DFT results

[DFT (LDA)] Sr4SbPBr2 (space group I-4m2): hole mass (harmonic mean over directions) = 0.421 m_e, shear modulus (Hill average) = 21.00 GPa, Young's modulus (Hill average) = 52.30 GPa, highest zone-centre vibration of the computed cell = 254.3 cm⁻¹, energy of mixing from Sr2SbBr and Sr2PBr in the I41/amd structure = 14.28 meV/atom, Poisson's ratio (Hill average) = 0.245
[WC] rhombohedral KLaSe2 (space group R-3m): electron effective mass = 0.62 electron masses
[rVV10] trigonal HfSnSe4 (space group P-3m1), (2+2) SL: volume = 26.5 Å³ per atom
[DFT-r2SCAN] orthorhombic TiPt5 (space group Cmmm), lattice parameters set to TiRu5 values: density of states within about 0.2 eV of the Fermi level = 0.713 states/eV per atom
[DFT-PBEsol] tetragonal ordered Cs1.5Rb0.5Te (space group P-4m2), at p = 0.5 GPa: static dielectric constant = 5.9
[rVV10] rhombohedral SnSi13 (space group R3m) (remark: doubtful: it includes the strain energy of another functional's geometry): formation energy = 0.06 eV per atom
[DFT-r2SCAN] monoclinic YAgS2 (space group P2/m): lattice constant a = 6.671 Å, lattice constant b = 4.029 Å, lattice constant c = 6.958 Å, density = 4.635 g/cm³, mean distance to the nearest neighbour = 2.571 Å, β of the conventional cell = 91.55 °
[LAK] tetragonal TiRuNi2 (space group P4/mmm): calculated band gap = 0.00 eV
[DFT-HSE06] AlGa3S4 (space group C2): formation energy = -0.72 eV per atom
[DFT (LDA)] cubic Ag2LiRhH6 (space group Fm-3m): formation energy = -0.10 eV per atom
[HSEsol] monoclinic Ca2MgSe3 (space group Cc): calculated band gap = 3.73 eV
[PBEsol on HSE06 bands + SOC] antiperovskite Li3TeH: hole mobility at 300 K (mean over directions) = 77.77 cm²/(V s)